DFT results

Calculations on the vapor-phase oxidative addition (OA) step CuCl + H2 → CuH2Cl with transition-state theory with Eckart tunneling on ωB97M-V//ωB97X-D3(BJ) (remark: this method missed its lab check on rates; needs a change of spin, so may be far slower; may be far slower at low pressure; a path in another spin may be far faster) yield a log10 of the high-pressure-limit rate constant (cm³ molecule⁻¹ s⁻¹) for the triplet pathway at 100 °C of -56.8, a log10 of the high-pressure-limit rate constant (cm³ molecule⁻¹ s⁻¹) for the triplet pathway at 200 °C of -47.0, a log10 of the high-pressure-limit rate constant (cm³ molecule⁻¹ s⁻¹) for the triplet pathway at 300 °C of -40.5 and a log10 of the high-pressure-limit rate constant (cm³ molecule⁻¹ s⁻¹) for the triplet pathway at 400 °C of -35.9.

With transition-state theory with Eckart tunneling on PW6B95-D3(BJ)//ωB97X-D3(BJ), we obtain for the gas-phase reaction Hf(N(CH3)2)3Cp + cyclo[NHSiH2NHSiH2] → Hf(cyclo[NSiH2NHSiH2])(N(CH3)2)3 + CpH (second reactant: a molecular model of a silazane ring of two Si; surface modeled: silicon nitride) (remark: not checked against measurements; a structure keeps a stray imaginary mode) a log₁₀ of the rate coefficient in cm³ molecule⁻¹ s⁻¹ at 100 °C in the high-pressure limit of -29.5, a log₁₀ of the rate coefficient in cm³ molecule⁻¹ s⁻¹ at 200 °C in the high-pressure limit of -26.7, a log₁₀ of the rate coefficient in cm³ molecule⁻¹ s⁻¹ at 300 °C in the high-pressure limit of -24.9 and a log₁₀ of the rate coefficient in cm³ molecule⁻¹ s⁻¹ at 400 °C in the high-pressure limit of -23.5.

Calculations on the gas-phase reaction Hf(MeCp)2(CH3)2 + SiH3OH → Hf(OSiH3)(MeCp)(CH3)2 + MeCpH (second reactant: a molecular model of a lone silanol, in its smallest model; surface modeled: silica; MeCpH: 1-methylcyclopentadiene) with transition-state theory with Eckart tunneling on PW6B95-D3(BJ)//ωB97X-D3(BJ) (remark: not checked against measurements; part of the path wasn't followed, so the barrier may be higher) yield a log₁₀ of the rate coefficient in cm³ molecule⁻¹ s⁻¹ at 100 °C in the high-pressure limit of -24.5, a log₁₀ of the rate coefficient in cm³ molecule⁻¹ s⁻¹ at 200 °C in the high-pressure limit of -22.6, a log₁₀ of the rate coefficient in cm³ molecule⁻¹ s⁻¹ at 300 °C in the high-pressure limit of -21.3 and a log₁₀ of the rate coefficient in cm³ molecule⁻¹ s⁻¹ at 400 °C in the high-pressure limit of -20.3.

Calculations on the gas-phase ligand exchange Rh(CH2CHCHCH2)Cp + AlH3 → RhH(CH2CHCHCH2) + AlH2Cp with transition-state theory with Eckart tunneling on PW6B95-D3(BJ)//ωB97X-D3(BJ) (remark: not checked against measurements; in ωB97M-V at 300 °C it's limited by the products' separation, so only an upper bound; one step's saddle wasn't found in DFT) yield a log₁₀ of the rate coefficient in cm³ molecule⁻¹ s⁻¹ at 100 °C in the high-pressure limit of -27.5, a log₁₀ of the rate coefficient in cm³ molecule⁻¹ s⁻¹ at 200 °C in the high-pressure limit of -23.1, a log₁₀ of the rate coefficient in cm³ molecule⁻¹ s⁻¹ at 300 °C in the high-pressure limit of -20.2 and a log₁₀ of the rate coefficient in cm³ molecule⁻¹ s⁻¹ at 400 °C in the high-pressure limit of -18.2.